Computed values

| Crystal | Space group | Theory | Remark | Result |
|---|---|---|---|---|
| ordered Mg₀.₇₅Cd₀.₂₅S | Cmmm | r2SCAN+rVV10 | no self-trapped carrier was found | self-trapping energy of the hole polaron 0.00 eV |
| SrBi2Te4 | R-3m | r2SCAN+rVV10 | no self-trapped carrier was found | self-trapping energy of the hole polaron 0.00 eV |
| thortveitite-type Ge₂O₇Sc₂ | C2/m | DFT-r2SCAN | - | self-trapping energy of the hole polaron 1.42 eV; self-trapped hole level depth 3.13 eV |
| BaAu2S2 | I41/amd | r2SCAN+rVV10 | no self-trapped carrier was found | self-trapping energy of the hole polaron 0.00 eV |
| BCuHg₂Se₄ | I-4 | r2SCAN+rVV10 | no self-trapped carrier was found | self-trapping energy of the hole polaron 0.00 eV |
| ZrSiO4 | I41/amd | DFT-r2SCAN | - | self-trapping energy of the hole polaron 0.32 eV; self-trapped hole level depth 1.27 eV |
| ordered Ga₀.₈₇₅Al₀.₁₂₅P | F-43m | DFT-r2SCAN | no self-trapped carrier was found | self-trapping energy of the hole polaron 0.00 eV |
| BO₆Sc₃ | Pnma | DFT-r2SCAN | - | self-trapping energy of the hole polaron 0.747 eV; self-trapped hole level depth 1.93 eV |
| Mg₄Sb₂Te | I-42d | r2SCAN+rVV10 | no self-trapped carrier was found | self-trapping energy of the hole polaron 0.00 eV |
| O₅STi | P2₁2₁2₁ | DFT-r2SCAN | - | self-trapping energy of the hole polaron 0.753 eV; self-trapped hole level depth 1.88 eV |
| chalcopyrite CuGaTe₂ | I-42d | DFT-r2SCAN | no self-trapped carrier was found | self-trapping energy of the hole polaron 0.00 eV |
| Mg2NbN3 | C2/c | DFT-r2SCAN | no self-trapped carrier was found | self-trapping energy of the hole polaron 0.00 eV |
| Cs₂Te₂ | Pbam | r2SCAN+rVV10 | no self-trapped carrier was found | self-trapping energy of the hole polaron 0.00 eV |
| ordered Mg₀.₅Zn₀.₅S | P-4m2 | DFT-r2SCAN | no self-trapped carrier was found | self-trapping energy of the hole polaron 0.00 eV |
| ordered Mg₀.₈Zn₀.₂O | I4/m | r2SCAN+rVV10 | - | self-trapping energy of the hole polaron 0.48 eV; self-trapped hole level depth 1.16 eV |
| BrF₂Nd | P2₁/m | r2SCAN+rVV10 | - | self-trapping energy of the hole polaron 0.48 eV; self-trapped hole level depth 1.64 eV; hole hopping activation energy Ea 0.095 eV |